Simulation summary

* ZrHfSr2O6 (space group P4/mmm, tetragonal): GW (G0W0@PBE) calculated lowest direct band-gap energy E_dir 5.356 eV